Simulation summary

We ran HSE06 hybrid DFT on SiGeC$_3$ (Cm, #8) and found that its calculated E$_g$ is 1.49 eV. When TaMoCo$_2$ (Cmmm, #65) is calculated with r2SCAN-L, the calculated E$_g$ is 0.00 eV. When RbFe$_2$As$_2$ (I4/mmm, #139) is calculated with r2SCAN meta-GGA, the net magnetization is 0.63 μB/atom. When HfMn$_3$CuZn (R3m, #160) is calculated with MACE-MPA-0 (machine-learned potential), the enthalpy of formation is -0.06 eV/atom. We ran HSE06 hybrid DFT on In$_2$Ga$_2$NP$_2$As (Pmm2, #25) and found that its calculated E$_g$ is 0.00 eV. We ran HSE06 hybrid DFT on CaNiSi$_3$ (I4mm, #107) and found that its calculated E$_g$ is 0.00 eV. When CaPb3Te2Br4 (Pm) is calculated with rVV10, the compression modulus is 23 GPa. We ran GGA-PBEsol on Bi2O2Se (I4/mmm) (at 2.5 GPa) and found that its compression modulus is 100 GPa.